DFT results

DFT-PBEsol gives rock salt silver(I) chloride [Fm-3m] (on the lattice of NaCl) a mean distance to the nearest neighbour of 2.802 Å and a mean distance from the Ag site to its 6 nearest neighbours of 2.802 Å.
PBE+D3(BJ) predicts that hexagonal Ti3ReS4Se4 [P-6m2] (on the lattice of Mo3ReS4Se4) has a mean distance to the nearest neighbour of 2.442 Å and a mean distance from the Ti site to its 6 nearest neighbours of 2.478 Å.